DFT results

Ta2WVO8 in P3m1, #156 was studied in r2SCAN+rVV10, where its formation energy from the elements equals -2.33 eV/atom.